compound	space group	case	theory	result
pyrochlore bismuth pyrotitanate	-	-	r²SCAN+rVV10	bulk modulus 195 GPa
HfTa4WGa4	P4/m	spin-orbit: if heavy	the Boltzmann equation for a metal (on r²SCAN's electron-phonon coupling, with PBEsol's spin-orbit correction)	phonon-limited resistivity at 300 K 22.95 μΩ cm; phonon-limited resistivity at 300 K along the best direction in r2SCAN, with any correction for spin-orbit coupling 13.70 μΩ cm; ratio of the highest to the lowest resistivity by direction in r2SCAN, with any correction for spin-orbit coupling 2.53; mean free path of electrons at 300 K in r2SCAN, with any correction for spin-orbit coupling 10.2 nm; Drude lifetime of the electrons at 300 K in r2SCAN, with any correction for spin-orbit coupling 18.4 fs; resistivity at 300 K of a square wire 8 nm wide in r2SCAN, with any correction for spin-orbit coupling 28.2 μΩ cm